First-principles data

According to DFT-PBEsol, the (110) surface of Zr2PtCu in P4/mmm (4.7 Å film) has a work function φ of 3.80 eV.
At the DFT-PBEsol level, the TaNbC<sub>2</sub> (11-20) surface in P-6m2, #187 (5.6 Å film) shows a work function φ of 4.08 eV.
According to vdW-DF-cx, a sheet of Ge2WCrTe6 in R3 (2 layers) (remark: doubtful) has a work function φ of 4.55 eV.
According to DFT-PBE, the (0001) surface of MnCu2 in P-3m1 (12.5 Å film) (remark: doubtful) has a work function φ of 4.98 eV.
At the optB86b-vdW level, the B1 indium(III) nitride (110) surface (9.8 Å film) shows a work function φ of 4.64 eV.
According to DFT-r2SCAN, a (110) film of MnCo2Si (about 8 Å thick, with Rh for the outermost Co) has a work function φ of 4.56 eV.
At the DFT-r2SCAN level, the (100) surface of MgPb in Pmma (10.7 Å film) shows a work function φ of 3.73 eV.
According to PBE+D2, the CaPd<sub>2</sub>Si<sub>2</sub> (100) surface in I4/mmm, #139 (8.3 Å film) has a work function φ of 4.12 eV.
According to PBEsol+D3(BJ), a (100) film of SiO2 (about 8 Å thick, with Se for the outermost O) (remark: doubtful) has a work function φ of 3.61 eV.
At the RPBE level, the (111) surface of L12 MnNi3 in Pm-3m (6.2 Å film) shows a work function φ of 4.61 eV.
According to DFT-PBE, a (110) thin film of NiPt (about 8 Å thick ({100} on the underlying cubic axes)) has a work function φ of 5.26 eV.
At the HSE03 level, the potassium bismuth sulfide (110) surface in P4/mmm, #123 (8.9 Å film) (remark: doubtful: the step to a band edge, which was taken from another method's bands, may not hold here) shows a work function φ of 4.27 eV.